Computed values

We ran hybrid DFT (HSE06) on Al on Hf's site next to Si on Hf's site in HfO2 (Pca21) (in its lowest form at each charge) (remark: not checked against measurements) and found that its formation enthalpy change ΔH$_{f}$ of the defect (q = -3, E$_{F}$ = E$_{VBM}$) at -1.5% hydrostatic volumetric strain is 178 meV, its formation enthalpy change ΔH$_{f}$ of the defect (q = -3, E$_{F}$ = E$_{VBM}$) at +1.5% hydrostatic volumetric strain is -197 meV, its E$_{form}$(ε$_{biax}$ = -2%) − E$_{form}$(ε$_{biax}$ = 0), (001) plane, q = -3, E$_{F}$ = E$_{V}$ is 347 meV, its E$_{form}$(ε$_{biax}$ = +2%) − E$_{form}$(ε$_{biax}$ = 0), (001) plane, q = -3, E$_{F}$ = E$_{V}$ is -676 meV, its ΔE$_{f}$ (q = -3, E$_{F}$ = E$_{VBM}$) at -1% strain under uniaxial stress along [100] is 6 meV and its ΔE$_{f}$ (q = -3, E$_{F}$ = E$_{VBM}$) at +1% strain under uniaxial stress along [100] is -36 meV.